Within RPA, on RPBE's structures, a ZrCo₂Si₂(001) slab (I4/mmm, tetragonal) (sites: 2) is found to have a CO adsorption energy E_ads calculated within the random-phase approximation (RPA) of -1.48 eV.